First-principles data

Formula & Symmetry & Case & Functional & Remark & Result & experiment \\
\hline
(100)-oriented HgMg₂SeTe₂ surface & #44 & 9.0 Å film & PBEsol+D3 & - & conduction band minimum below the vacuum level 3.77 eV & - \\
TaWN2 & P3m1 & - & LDA & doubtful: it includes the strain energy of another functional's geometry & ΔEf -0.92 eV atom⁻¹ & - \\
MnBi2Te4 & R-3m & sheet, 1 layer & rSCAN & - & magnetic moment 0.71 μ_B/atom & - \\
CuPt-ordered InAlP2 & R3m & Ge substituting for In, 1 in 7 & GGA-PBE & doubtful & total spin moment per cell 0.407 μ_B; maximum spin magnetic moment on a single atom 0.044 μ_B & - \\
MoSeTe & #187 & neutral Mo-on-Te antisite defect (MoTe), 24-atom cell & rev-vdW-DF2 & - & average outward movement of the atoms coordinating the defect site -0.066 Å; maximum atomic displacement in the host lattice 0.079 Å & - \\
alpha-stannous oxide & #129 & ultrathin sheet, 3 layers & rev-vdW-DF2 & - & ionization potential 4.54 eV & SnO (P4/nmm): ionisation energy = 4.65 eV (film, p-type, measured in air, photoelectron spectroscopy in air) \\
ordered Sn₀.₅Si₀.₅O₂ & #82 & - & GGA-PBEsol & - & a-axis lattice constant 5.258 Å; lattice parameter c 7.737 Å & - \\
(110)-oriented ordered Hf₀.₈Zr₀.₂C surface & #12 & 6.2 Å film & GGA-PBEsol & - & N(E) within ~0.2 eV of EF 0.264 states/eV per atom & - \\